At the PBEsol, Reuss's bound at 300 K level, L21 ScPd$_2$Al shows a PBEsol-calculated K$_{Reuss}$ at room temperature of 138 GPa.